Calculated properties

Formula & Space group & System & Method & Remark & Result & lab value \\
\hline
ScNiSn & Pnma & (100) surface, 9.9 Å film & HSE12 & doubtful: it includes the strain energy of another functional's geometry & surface energy 1.7 J/m2 & - \\
InAl3As3Sb & Amm2 & neutral antisite In on the Sb sublattice, 32-atom cell, μ_i = μ_i(pure element) & OFR2 & doubtful: it includes the strain energy of another functional's geometry & formation energy 2.2 eV & - \\
Rb4Ag2As2SeS7 & P1 & close dopant pair & HSE06 & - & lattice constant a 7.846 Å; lattice constant b 11.31 Å; lattice constant c 11.64 Å; shortest distance between the two Se atoms 3.541 Å & - \\
TiCoGe (10-10) & P63mc & t_film = 3.4 Å & PBEsol & - & surface energy 2.5 J/m2 & - \\
Ba2Ge2As3P & C2 & - & r2SCAN+D3(BJ) & doubtful: it includes the strain energy of another functional's geometry & energy of mixing from BaGeP2 and BaGeAs2 in the I-42d structure 1.511 meV/atom & - \\
zinc-blende CdSe & F-43m & - & PET-OMat-S (machine-learned potential) & - & formation energy -0.6 eV/atom & CdSe (P63mc): formation enthalpy -32.6 kcal/mol (300 K) \\
CrSbSe3 & Pnma & substitutional Ti on the Cr site, 1-in-8 replacement & r2SCAN & - & lattice constant a 9.360 Å; lattice constant b 3.826 Å; lattice constant c 13.67 Å; mean distance from the doped site to its 6 nearest neighbours 2.625 Å; change in volume per atom 0.918 % & - \\
Sn2GeSi3N8 & R3m & neutral missing Si atom, 28-atom cell, μ_i = μ_i(pure element) & r2SCAN & - & formation energy 9.2 eV & - \\